Computed values

- V_In near the a-Al2O3/a-In3GaZn2O8 interface, 2.3 Å from interface 1 on the amorphous In3GaZn2O8 side: TASK (remark: one site in one model; the glass itself may hold the carrier; the defect moves or rebonds away from this site; the same calculation in HSE06 missed its lab check) thermodynamic charge-state transition energy (+1/0) measured from the valence band top of amorphous In3GaZn2O8 0.13 eV
- V_O near the a-HfO2/a-In3GaZn2O8 interface, 2.0 Å from interface 1 on the amorphous HfO2 side: TASK (remark: one site in one model; one charge is only metastable; a lower structure may be missing; the same calculation in HSE06 missed its lab check) thermodynamic charge-state transition energy (+2/0) measured from the valence band top of amorphous In3GaZn2O8 2.92 eV